First-principles data

LAK on r2SCAN geometries predicts that an O atom (bonded to 2 In, 1 Ga and 1 Zn; 3.33 Å from the defect) at an O vacancy (charge +2; the missing O was bonded to 3 In and 1 Zn; nearest metals Zn at 2.1 Å, In at 2.5 Å, In at 2.6 Å, In at 2.8 Å and Zn at 3.1 Å) in amorphous In-Ga-Zn oxide (In:Ga:Zn = 5:1:3) (remark: such values missed their lab check; a learned potential made the glass; includes a lasting rearrangement of the glass) has a nuclear quadrupole coupling constant C_Q of ¹⁷O of 2.68 MHz.
r2SCAN meta-GGA predicts that an O atom (bonded to 1 In, 2 Ga and 1 Zn at 1.82 to 2.16 Å) in non-crystalline In–Ga–Zn oxide with [In]:[Ga]:[Zn] = 1:2:1 (melt-quench model no. 5, without defects) (remark: such values missed their lab check; a learned potential made the glass) has a nuclear quadrupole coupling constant C_Q of ¹⁷O of -2.35 MHz and a quadrupole asymmetry parameter η of 0.44.
r2SCAN meta-GGA predicts that an O atom (bonded to 1 In and 4 Zn at 1.94 to 2.26 Å) in amorphous indium zinc oxide with an atomic In:Zn ratio of 1:2 (melt-quench model no. 5, without defects) (remark: such values missed their lab check; a learned potential made the glass) has a nuclear quadrupole coupling constant C_Q of ¹⁷O of -1.37 MHz and a quadrupole asymmetry parameter η of 0.28.
r2SCAN meta-GGA predicts that an O atom (bonded to 3 In and 1 Ga at 1.83 to 2.57 Å) in non-crystalline In–Ga–Zn oxide with [In]:[Ga]:[Zn] = 3:2:1 (melt-quench model no. 8, without defects) (remark: such values missed their lab check; a learned potential made the glass; the sign means little, as η is near 1) has a nuclear quadrupole coupling constant C_Q of ¹⁷O of -1.97 MHz and a quadrupole asymmetry parameter η of 0.96.
r2SCAN meta-GGA predicts that an O atom (bonded to 4 In; 2.79 Å from the defect) at an O vacancy with one H 2.5 Å away (charge -1; as H on metal; the missing O was bonded to 3 In; the metals nearest to the vacant site are In at 1.7 Å, In at 2.0 Å, In at 2.5 Å, In at 3.3 Å and In at 4.0 Å) in amorphous In2O3 (remark: such values missed their lab check; a learned potential made the glass; it may ionize in a larger cell; metals trap two of the electrons, and in HSE06 such forms are almost never as stable as charge +1) has a nuclear quadrupole coupling constant C_Q of ¹⁷O of -1.95 MHz and a quadrupole asymmetry parameter η of 0.77.
r2SCAN meta-GGA predicts that an O atom (bonded to 2 In and 1 Zn; 1.56 Å from the defect) at an O vacancy holding two H (charge +2; as one H on metal and a hydroxyl; the missing O was bonded to 2 In and 2 Zn; nearest metals In at 2.1 Å, In at 2.1 Å, Zn at 2.2 Å, Zn at 2.5 Å and Ga at 3.4 Å) in amorphous InGaZnO4 (cooled at 3 K/ps) (remark: such values missed their lab check; a learned potential made the glass) has a nuclear quadrupole coupling constant C_Q of ¹⁷O of 4.02 MHz and a quadrupole asymmetry parameter η of 0.60.
HSE06 on r2SCAN geometries predicts that an O atom (bonded to 3 In and 1 Zn; 3.21 Å from the defect) at an O vacancy holding one H (charge -1; as H on metal; the missing O was bonded to 2 In, 1 Ga and 1 Zn; nearest metals In at 2.0 Å, In at 2.2 Å, Zn at 2.5 Å, Ga at 3.0 Å and Zn at 3.1 Å) in non-crystalline In–Ga–Zn oxide with [In]:[Ga]:[Zn] = 2:1:3 (remark: such values missed their lab check; a learned potential made the glass; metals trap two of the electrons, and in HSE06 such forms are almost never as stable as charge +1) has a nuclear quadrupole coupling constant C_Q of ¹⁷O of 2.98 MHz.
HSE06 on r2SCAN geometries predicts that an O atom (bonded to 2 In and 1 Ga at 1.86 to 2.13 Å) in amorphous indium gallium oxide with an atomic In:Ga ratio of 2:1 (melt-quench model no. 4, without defects) (remark: such values missed their lab check; a learned potential made the glass) has a nuclear quadrupole coupling constant C_Q of ¹⁷O of 5.54 MHz.
r2SCAN meta-GGA predicts that an O atom (bonded to 2 In and 2 Zn; 3.64 Å from the defect) (the higher in coupling of 2 such) at an O vacancy with one H 3.2 Å away (charge -1; as H on metal; the missing O was bonded to 1 In, 1 Ga and 1 Zn; the metals nearest to the vacant site are In at 1.7 Å, In at 2.0 Å, In at 2.3 Å, Zn at 2.3 Å and Zn at 3.7 Å) in non-crystalline In–Ga–Zn oxide with [In]:[Ga]:[Zn] = 5:1:6 (remark: such values missed their lab check; a learned potential made the glass; the structure isn't a minimum in HSE06; metals trap two of the electrons, and in HSE06 such forms are almost never as stable as charge +1) has a nuclear quadrupole coupling constant C_Q of ¹⁷O of -3.23 MHz and a quadrupole asymmetry parameter η of 0.47.
LAK on r2SCAN geometries predicts that an O atom (bonded to 2 In and 2 Zn; 3.91 Å from the defect) at interstitial H (charge -1; as H on metal; nearest metals In at 1.8 Å, Zn at 2.2 Å, Zn at 2.5 Å, In at 2.7 Å and In at 3.0 Å) in amorphous indium zinc oxide with an atomic In:Zn ratio of 2:1 (remark: such values missed their lab check; a learned potential made the glass; usually not the lowest form at this charge; includes a lasting rearrangement of the glass; the sign means little, as η is near 1) has a nuclear quadrupole coupling constant C_Q of ¹⁷O of -1.13 MHz.
HSE06 on r2SCAN geometries gives an O atom (bonded to 1 In and 2 Ga; 2.65 Å from the defect) at an O vacancy holding one H (charge -1; as H on metal; the missing O was bonded to 1 In and 2 Zn; nearest metals Zn at 1.8 Å, In at 1.9 Å, Zn at 1.9 Å, In at 3.1 Å and Ga at 3.5 Å) in amorphous In-Ga-Zn oxide (In:Ga:Zn = 3:1:2) (remark: such values missed their lab check; a learned potential made the glass; it may ionize in a larger cell; metals trap two of the electrons, and in HSE06 such forms are almost never as stable as charge +1) a nuclear quadrupole coupling constant C_Q of ¹⁷O of 4.84 MHz.
r2SCAN meta-GGA gives an O atom (neighbours Ga at 1.86 Å (which has 4 O), Ga at 1.87 Å (4 O), Zn at 1.98 Å (4 O); 2.4 Å from the defect) at an O vacancy (charge +2; the missing O was bonded to 2 Ga and 1 Zn; nearest metals Zn at 1.7 Å, Ga at 2.2 Å, Ga at 2.6 Å, Ga at 3.1 Å and Zn at 3.1 Å) in amorphous Ga-Zn oxide (Ga:Zn = 2:1) (remark: such values missed their lab check; a learned potential made the glass; includes a lasting rearrangement of the glass) a nuclear quadrupole coupling constant C_Q of ¹⁷O of 5.63 MHz and a quadrupole asymmetry parameter η of 0.59.
HSE06 on r2SCAN geometries gives an O atom (bonded to 4 In; 3.03 Å from the defect) at an O vacancy with one H 2.7 Å away (charge -1; as H on metal; the missing O was bonded to 3 In; the metals nearest to the vacant site are Ga at 1.6 Å, In at 2.1 Å, In at 2.1 Å, In at 2.2 Å and In at 3.9 Å) in amorphous In-Ga-Zn oxide (In:Ga:Zn = 10:1:1) (remark: such values missed their lab check; a learned potential made the glass; it may ionize in a larger cell; metals trap two of the electrons, and in HSE06 such forms are almost never as stable as charge +1) a nuclear quadrupole coupling constant C_Q of ¹⁷O of 2.90 MHz.
r2SCAN meta-GGA gives an O atom (bonded to 1 In and 2 Ga at 1.84 to 2.08 Å) (the lower in coupling of 2 such) in non-crystalline In–Ga–Zn oxide with [In]:[Ga]:[Zn] = 1:4:1 (melt-quench model no. 6, without defects) (remark: such values missed their lab check; a learned potential made the glass) a nuclear quadrupole coupling constant C_Q of ¹⁷O of 5.55 MHz and a quadrupole asymmetry parameter η of 0.17.
LAK on r2SCAN geometries predicts that an O atom (bonded to 3 In and 1 Ga; 3.02 Å from the defect) at an O vacancy holding one H (charge -1; as H on metal; the missing O was bonded to 1 In and 3 Ga; nearest metals In at 1.5 Å, Ga at 1.7 Å, Ga at 2.1 Å, Ga at 2.7 Å and Ga at 3.0 Å) in amorphous indium gallium oxide with an atomic In:Ga ratio of 1:1 (remark: such values missed their lab check; a learned potential made the glass; metals trap two of the electrons, and in HSE06 such forms are almost never as stable as charge +1; includes a lasting rearrangement of the glass) has a nuclear quadrupole coupling constant C_Q of ¹⁷O of 4.32 MHz.
r2SCAN meta-GGA predicts that an O atom (bonded to 2 In, 1 Ga and 2 Zn; 2.91 Å from the defect) at an O vacancy (charge 0; the missing O was bonded to 2 In and 2 Zn; nearest metals Zn at 1.4 Å, Zn at 1.5 Å, In at 2.4 Å, In at 2.6 Å and Zn at 3.6 Å) in amorphous In-Ga-Zn oxide (In:Ga:Zn = 3:1:1) (remark: such values missed their lab check; a learned potential made the glass) has a nuclear quadrupole coupling constant C_Q of ¹⁷O of 2.63 MHz and a quadrupole asymmetry parameter η of 0.76.
r2SCAN meta-GGA gives an O atom (bonded to 3 In; 3.75 Å from the defect) at an O vacancy (charge +2; the missing O was bonded to 3 In and 1 Ga; nearest metals Ga at 2.0 Å, In at 2.3 Å, In at 2.7 Å, In at 2.8 Å and In at 3.1 Å) in amorphous In-Ga oxide (In:Ga = 3:1) (remark: such values missed their lab check; a learned potential made the glass) a nuclear quadrupole coupling constant C_Q of ¹⁷O of 4.27 MHz and a quadrupole asymmetry parameter η of 0.52.
HSE06 on r2SCAN geometries predicts that an O atom (bonded to 3 In at 2.10 to 2.13 Å) in amorphous indium gallium oxide with an atomic In:Ga ratio of 1:2 (melt-quench model no. 6, without defects) (remark: such values missed their lab check; a learned potential made the glass) has a nuclear quadrupole coupling constant C_Q of ¹⁷O of 4.79 MHz.
r2SCAN meta-GGA gives an O atom (bonded to 4 Zn at 1.96 to 2.01 Å) in amorphous gallium zinc oxide with an atomic Ga:Zn ratio of 1:5 (melt-quench model no. 6, without defects) (remark: such values missed their lab check; a learned potential made the glass) a nuclear quadrupole coupling constant C_Q of ¹⁷O of 2.02 MHz and a quadrupole asymmetry parameter η of 0.42.
r2SCAN meta-GGA gives an O atom (bonded to 3 In; 3.09 Å from the defect) at an O vacancy with one H 2.9 Å away (charge -1; as H on metal; the missing O was bonded to 3 In and 1 Zn; the metals nearest to the vacant site are In at 1.9 Å, In at 2.1 Å, Zn at 2.2 Å, In at 2.2 Å and In at 3.6 Å) in non-crystalline In–Ga–Zn oxide with [In]:[Ga]:[Zn] = 4:1:1 (remark: such values missed their lab check; a learned potential made the glass; it may ionize in a larger cell; metals trap two of the electrons, and in HSE06 such forms are almost never as stable as charge +1) a nuclear quadrupole coupling constant C_Q of ¹⁷O of 4.94 MHz and a quadrupole asymmetry parameter η of 0.46.
r2SCAN meta-GGA gives an O atom (bonded to 4 Zn; 3.13 Å from the defect) at an O vacancy holding two H (charge 0; as two H on metals; the missing O was bonded to 2 Ga and 1 Zn; nearest metals Ga at 1.8 Å, Zn at 2.0 Å, Zn at 3.0 Å, Zn at 3.1 Å and Ga at 3.2 Å) in amorphous gallium zinc oxide with an atomic Ga:Zn ratio of 1:1 (remark: such values missed their lab check; a learned potential made the glass; includes a lasting rearrangement of the glass) a nuclear quadrupole coupling constant C_Q of ¹⁷O of -2.48 MHz and a quadrupole asymmetry parameter η of 0.72.
LAK on r2SCAN geometries predicts that an O atom (bonded to 4 In; 3.37 Å from the defect) at interstitial H (charge -1; as a hydroxyl; nearest metals Zn at 2.2 Å, In at 2.3 Å, In at 2.6 Å, In at 2.8 Å and In at 3.4 Å) in amorphous indium zinc oxide with an atomic In:Zn ratio of 5:1 (remark: such values missed their lab check; a learned potential made the glass; it may ionize in a larger cell; metals trap two of the electrons, and in HSE06 such forms are almost never as stable as charge +1) has a nuclear quadrupole coupling constant C_Q of ¹⁷O of -2.88 MHz.
LAK on r2SCAN geometries predicts that an O atom (bonded to 3 Ga; 3.66 Å from the defect) at interstitial H (charge -1; as H on metal; nearest metals Ga at 1.6 Å, In at 2.1 Å, Ga at 3.0 Å, Ga at 3.0 Å and Ga at 3.3 Å) in amorphous indium gallium oxide with an atomic In:Ga ratio of 1:5 (remark: such values missed their lab check; a learned potential made the glass; usually not the lowest form at this charge; the sign means little, as η is near 1) has a nuclear quadrupole coupling constant C_Q of ¹⁷O of 2.53 MHz.
r2SCAN meta-GGA predicts that an O atom (neighbours Ga at 1.81 Å (which has 4 O), Ga at 1.83 Å (5 O), Zn at 2.12 Å (5 O); 2.91 Å from the defect) at an O vacancy holding one H (charge +1; as H on metal; the missing O was bonded to 3 Ga; nearest metals Ga at 1.7 Å, Ga at 2.7 Å, Ga at 2.8 Å, Ga at 3.1 Å and Ga at 3.4 Å) in amorphous gallium zinc oxide with an atomic Ga:Zn ratio of 5:1 (remark: such values missed their lab check; a learned potential made the glass) has a nuclear quadrupole coupling constant C_Q of ¹⁷O of -5.12 MHz and a quadrupole asymmetry parameter η of 0.82.
r2SCAN meta-GGA gives an O atom (bonded to 3 Zn at 1.87 to 1.90 Å) in amorphous indium zinc oxide with an atomic In:Zn ratio of 1:3 (melt-quench model no. 6, without defects) (remark: such values missed their lab check; a learned potential made the glass) a nuclear quadrupole coupling constant C_Q of ¹⁷O of 4.19 MHz and a quadrupole asymmetry parameter η of 0.72.
HSE06 on r2SCAN geometries gives an O atom (bonded to 2 Ga and 1 Zn; 3.68 Å from the defect) at interstitial H (charge +1; as a hydroxyl; nearest metals Zn at 2.4 Å, Zn at 2.4 Å, Zn at 2.5 Å, In at 2.8 Å and Ga at 2.8 Å) in amorphous In-Ga-Zn oxide (In:Ga:Zn = 1:3:6) (remark: such values missed their lab check; a learned potential made the glass; includes a lasting rearrangement of the glass) a nuclear quadrupole coupling constant C_Q of ¹⁷O of 4.55 MHz.
LAK on r2SCAN geometries gives an O atom (bonded to 2 In, 1 Ga and 1 Zn; 2.87 Å from the defect) at an O vacancy holding one H (charge -1; as H on metal; the missing O was bonded to 3 In and 1 Zn; nearest metals In at 1.8 Å, In at 2.1 Å, Zn at 2.2 Å, In at 2.3 Å and Ga at 3.2 Å) in non-crystalline In–Ga–Zn oxide with [In]:[Ga]:[Zn] = 2:1:1 (remark: such values missed their lab check; a learned potential made the glass; it may ionize in a larger cell; metals trap two of the electrons, and in HSE06 such forms are almost never as stable as charge +1) a nuclear quadrupole coupling constant C_Q of ¹⁷O of -3.36 MHz.
r2SCAN meta-GGA predicts that an O atom (bonded to 1 In, 1 Ga and 1 Zn; 3.44 Å from the defect) at interstitial H (charge -1; as a hydroxyl; nearest metals Zn at 2.3 Å, Zn at 2.4 Å, Ga at 2.6 Å, In at 2.6 Å and In at 3.0 Å) in amorphous In-Ga-Zn oxide (In:Ga:Zn = 1:3:2) (remark: such values missed their lab check; a learned potential made the glass; metals trap two of the electrons, and in HSE06 such forms are almost never as stable as charge +1) has a nuclear quadrupole coupling constant C_Q of ¹⁷O of 4.97 MHz and a quadrupole asymmetry parameter η of 0.28.
r2SCAN meta-GGA gives an O atom (bonded to 4 Zn at 1.92 to 2.04 Å) (the higher in coupling of 2 such) in amorphous indium zinc oxide with an atomic In:Zn ratio of 1:5 (melt-quench model no. 3, without defects) (remark: such values missed their lab check; a learned potential made the glass; the sign means little, as η is near 1) a nuclear quadrupole coupling constant C_Q of ¹⁷O of 1.16 MHz and a quadrupole asymmetry parameter η of 0.99.
r2SCAN meta-GGA predicts that an O atom (bonded to 1 In, 1 Ga and 2 Zn at 1.87 to 2.17 Å) in amorphous In-Ga-Zn oxide (In:Ga:Zn = 1:1:2) (defect-free, quenched sample 8) (remark: such values missed their lab check; a learned potential made the glass) has a nuclear quadrupole coupling constant C_Q of ¹⁷O of 1.88 MHz and a quadrupole asymmetry parameter η of 0.79.
LAK on r2SCAN geometries gives an O atom (bonded to 2 Ga and 1 Zn; to 2 Ga and 2 Zn without the defect; 3.34 Å from the defect) at an O vacancy with one H 2.2 Å away (charge -1; as H on metal; the missing O was bonded to 1 In and 3 Zn; the metals nearest to the vacant site are Zn at 1.5 Å, In at 1.9 Å, Zn at 2.4 Å, Zn at 2.5 Å and Zn at 3.7 Å) in non-crystalline In–Ga–Zn oxide with [In]:[Ga]:[Zn] = 2:1:2 (remark: such values missed their lab check; a learned potential made the glass; metals trap two of the electrons, and in HSE06 such forms are almost never as stable as charge +1; the sign means little, as η is near 1) a nuclear quadrupole coupling constant C_Q of ¹⁷O of -3.57 MHz.